Crystal & System & Functional & Quadrupole coupling eQVzz/h of ²⁷Al [MHz] & Field-gradient asymmetry η & Net spin on the atom (in its Voronoi cell) [electrons] & Net s spin on the atom (in its PAW sphere) [electrons] & Net p spin on the atom (in its PAW sphere) [electrons] & Net d spin on the atom (in its PAW sphere) [electrons] \\
\hline
AlN (aluminum nitride) & titanium–oxygen defect pair (Ti$_{\mathrm{Al}}$–O$_{\mathrm{N}}$), charge 0, spin 1, about Cs symmetry, nucleus: Al with 4 N at 1.85 to 1.90 Å, 3.19 Å from the atom with the most spin & HSE06 hybrid DFT & -4.03 & 0.27 & 0.013 & 0.001 & 0.002 & 0.002 \\